Simulation summary

| crystal | theory | result |
|---|---|---|
| Ge in Si(001) at +2% strain under Sb at Δμ = −0.65 eV | LDA | surface energy per unit area 1.10 J/m2; chemical potential at which the surface clears -0.942 eV; distance in μ from phase coexistence 0.28 eV; ΔE (segregation) -0.0576 eV |
| Si solute in (001)-oriented Ge (−3% strain) in contact with Sb at Δμ = −0.45 eV | LDA | surface energy per unit area 0.870 J/m2; surface stress (mean) 0.00273 N/m; distance in μ from phase coexistence 0.19 eV; ΔE (segregation) 0.0532 eV |